an antiparallel bilayer of ZrS2 on GaSe in AbbA CbA stacking, sites lettered from the bottom, anions in capitals, strained to a common lattice / rev-vdW-DF2 (remark: not checked against measurements; sensitive to the choice of valence shells) / energy relative to AbbA BaC stacking -16.34 meV per unit cell / interlayer spacing between the facing atomic planes 3.032 Å
RuAl (Pm-3m), randomly placed Cu atoms on Ru sites, 11.8 per 100 lattice sites, or 24% of the Ru sites, atoms at rest, averaged over directions / LDA + Kubo-Greenwood on PBEsol geometries (remark: not checked against measurements) / residual resistivity 56.4 μΩ cm / residual resistivity per defect concentration 4.8 μΩ cm per % of sites
α-GaN, vacancy-F pair (V_Ga–F_N), charge +1, spin 1, about Cs symmetry, nucleus: Ga with 4 N at 1.93 to 1.95 Å, 1.93 Å from the atom with the most spin, mean of 2 alike / PBEsol on HSE06 geometries (remark: the ground state is unsure) / quadrupole coupling eQVzz/h of ⁶⁹Ga 10.8 MHz / net spin on the atom (in its Voronoi cell) -0.003 electrons
the reaction CH3C(O)CHCHCHC* → CH3C(O)CHCCHC* + H* on Ru(0001) / rev-vdW-DF2 / C-H distance in the transition state (breaking bond) 1.58 Å / magnitude of the transition state's imaginary frequency (rigid slab) 834 cm-1 / net Bader charge on the adsorbate in the transition state -1.15 e / zero-point correction to the forward barrier -0.17 eV
α-cristobalite SiO2(101) with 4.9 single silanols per nm², etch step (*O)3Si(CF3) + HCl(g) → (*O)2SiCl(CF3) + *OH (HCl breaking the Si-O back bond), 1.63 nm² cell / r2SCAN+rVV10 / zero-point correction to the activation barrier (from the adsorbed state) 0.01 eV / zero-point correction to the transition-state energy (relative to the separated reactants) 0.06 eV / zero-point correction to the adsorption energy before reaction 0.06 eV / zero-point correction to the reaction energy (from the separated reactants to the product) 0.11 eV
freestanding HfO2 membrane with (101) faces and 5 cation layers, derived from the tetragonal P42/nmc polymorph, Miller indices referred to a 3.6 × 3.6 × 5.2 Å cell, 5 H2O adsorbed per 45 Å² surface cell on each side / r2SCAN+rVV10 (remark: not checked against measurements; it may have no barrier to the lower form; only metastable) / mean cation Bader charge in cation layer 1 (counted from the surface, mean of both faces) 2.67 e / mean cation Bader charge in cation layer 2 (counted from the surface, mean of both faces) 2.67 e / mean cation Bader charge in cation layer 3 (counted from the surface, mean of both faces) 2.67 e
clean C54-TiSi2(001), reaction Mo(cht)(CO)3 → Mo(cht)(CO)2* + CO* (Mo(cht)(CO)3 = tricarbonyl(cycloheptatriene)molybdenum), in-plane cell area 1.57 nm² / rev-vdW-DF2//r2SCAN+rVV10 (remark: not checked against measurements; other bonds change too; the slab has a lower form) / reaction energy (from the separated reactants to the adsorbed products) -3.05 eV
Si(100)-(2×1), with one Cl on each dimer atom, C atom (in C4H10Al; bonded to 3 H and C; one of 2 alike) of reacted AlEt3 (split into C4H10AlCl (with Cl from the slab, with no bond to the surface) and C2H5 (on Si)), coverage 0.85 per nm² / HSE06 ΔSCF on r2SCAN+rVV10 geometries (remark: not checked against measurements; other products may be lower) / core-level C 1s binding-energy shift (relative to C bonded to 3 H and C in gaseous AlEt3) -0.90 eV
bare anatase TiO2(101), etch step *TiF2 + HF(g) → *TiF2-F + H (on 1 O) (HF splitting its H-F bond; once the site has reacted with 2 HF), 1.16 nm² cell / ωB97M-V//r2SCAN+rVV10 (remark: not checked against measurements; a lower path may exist) / activation barrier (from the adsorbed state) 0.56 eV / transition-state energy (relative to the separated reactants) -0.11 eV / reverse barrier 0.29 eV
Mo(110)/a-SiO2/Mo(110) MIM structure with 1.8 added oxygen atoms per nm², Si atom (bonded to 3 O at 1.66 to 1.67 Å and 1 Mo at 2.62 Å; 2.1 Å into the amorphous SiO2 from the electrode's outer plane) in a stack / PBEsol ΔSCF on r2SCAN geometries (remark: atoms' shifts narrowly missed their lab check; one small model of the interface; the stack has a lower, rebuilt form; the shift's zero is unsure by a few tenths of an eV; the frozen core made Si's shifts 12% too large in test molecules) / core-level Si 2p binding-energy shift (relative to the mean line 3 to 5.5 Å from the metal in the amorphous SiO2) -1.90 eV / initial-state part of the Si 2p shift (relative to the mean line 3 to 5.5 Å from the metal in the amorphous SiO2) -0.50 eV / final-state (screening) part of the Si 2p shift (relative to the mean line 3 to 5.5 Å from the metal in the amorphous SiO2) -1.40 eV
zinc-blende GaAs (F-43m), Ti on Ga's site, net spin 0 μB at charge +1 and 1 μB at charge 0 / HSE06 + one-dimensional multiphonon theory (remark: other routes probably dominate; such values missed their lab check badly, and real capture can be far faster) / direct multiphonon capture cross-section at 300 K (hole capture at charge 0) 1e-19 cm² / direct multiphonon capture cross-section at 150 K (hole capture at charge 0) 7.1e-20 cm² / direct multiphonon capture cross-section at 450 K (hole capture at charge 0) 1.2e-19 cm² / direct multiphonon capture coefficient at 300 K (hole capture at charge 0) 1.6e-12 cm³/s / activation energy of the capture cross-section near 300 K (hole capture at charge 0) 0.01 eV
amorphous In-Ga-O with In:Ga = 1:1, O atom (of a hydroxyl; neighbours Ga at 1.92 Å (which has 5 O), In at 2.21 Å (6 O), In at 2.52 Å (6 O); H at 0.969 Å; 0.97 Å from the defect) at interstitial H (charge +1; as a hydroxyl; nearest metals Ga at 2.4 Å, In at 2.6 Å, Ga at 2.9 Å, In at 3.0 Å and In at 3.2 Å) / HSE06 ΔSCF on r2SCAN geometries (remark: a learned potential made the glass; without the cell's charged background, about 0.2 eV higher per unit of positive charge) / core-level O 1s binding-energy shift (relative to its element's mean in the defect-free film) 2.13 eV
Lu–W pair (neutral atoms, isolated), Lu → W (at rest), vs. E_lab, classical scattering on the repulsive part of V(r), lowest state found / scalar-relativistic r2SCAN (remark: not checked against measurements) / nuclear stopping cross section (at 195 eV) 486 eV Å² / nuclear stopping cross section (at 586 eV) 989 eV Å² / nuclear stopping cross section (at 1952 eV) 2020 eV Å² / nuclear stopping cross section (at 5855 eV) 3630 eV Å²
t-Hf0.5Zr0.5O2:Ga (P42/nmc) with 6.25% Ga on the cation sublattice and 1.56% charge-compensating V_O on the O sublattice, ε_xx = ε_yy = 0% referred to the polar phase's (001) plane, this phase's own lowest-energy orientation, one SQS realization, Hf15Zr15Ga2O63 / r2SCAN+rVV10 (remark: the tetragonal cell is distorted, and is tetragonal only on average) / effective coordination number of Ga 4.1 / mean bond length of Ga 1.889 Å / effective coordination number of Hf 6.2 / mean bond length of Hf 2.117 Å / effective coordination number of Zr 6.4 / mean bond length of Zr 2.141 Å
Ti(NH)Br2* → Ti(HBr)NBr* on N/Ti-terminated TiN(100) / rev-vdW-DF2 (remark: this method puts whole depositions too far uphill) / reaction energy (each species adsorbed separately) 2.79 eV
tetragonal Pd5SnP (#123), crystal structure from r2SCAN / LAK / mean Fermi velocity 6.18 ×10⁵ m/s